DFT results

Calculations on tin replacing indium (SnIn) in trigonal InAl2P2As (P3m1) (1/4 substitution) with DFT-LDA (remark: doubtful) yield a net spin moment of the cell of 0.417 μB and a largest spin moment on one atom of 0.050 μB.
Calculations on a neutral Ta vacancy in Ba2BiTaO6 (R-3) (40-atom cell) with GGA-PBE (remark: doubtful: the moment doesn't fit the electron count, so bands are partly filled on this k-mesh) yield a net spin moment of the cell of 0.749 μB and a largest spin moment on one atom of 0.075 μB.
With r²SCAN, we obtain for a neutral P interstitial in In2GaB3N3P3 (P31m) (36-atom cell) (remark: doubtful) a net spin moment of the cell of 0.904 μB.
Calculations on a neutral Al vacancy (site 1 of 5) in GaAl5N6 (P3m1) (48-atom cell) with GGA-PBEsol (remark: doubtful: the moment doesn't fit the electron count, so bands are partly filled on this k-mesh) yield a net spin moment of the cell of 1.387 μB and a largest spin moment on one atom of 0.311 μB.
With GGA-PBEsol, we obtain for silicon replacing nitrogen (SiN) (site 4 of 4) in rhombohedral AlBN2 (R3m) (1/16 substitution) (remark: doubtful) a net spin moment of the cell of 0.112 μB and a largest spin moment on one atom of 0.030 μB.
With rev-vdW-DF2, we obtain for Be substituting for B (site 1 of 2) in BN (P-6m2) (1 in 18) (remark: doubtful) a net spin moment of the cell of 0.362 μB and a largest spin moment on one atom of 0.028 μB.
With GGA-PBEsol, we obtain for the neutral nitrogen vacancy (VN) (site 1 of 8) in monoclinic SnGe2Si3N8 (Pm) (28-atom supercell) a net spin moment of the cell of 0.957 μB and a largest spin moment on one atom of 0.202 μB.
With GGA-PBEsol, we obtain for niobium replacing tellurium (NbTe) in monoclinic Rb2TeSe4 (C2/m) (16.7% Nb doping) a net spin moment of the cell of 1 μB and a largest spin moment on one atom of 0.653 μB.